Calculated properties

Formula  Space group  Case  Method  Theoretical energy gap [eV]  observed
tetragonal ordered Mg0.5Zn0.5O  #141  -  r2SCAN+rVV10  2.6  Mg0.5Zn0.5O (alloy): band gap = 4.5 eV (film)
tetragonal Ru4Ta5Y  #123  no spin  r2SCAN  0.0  -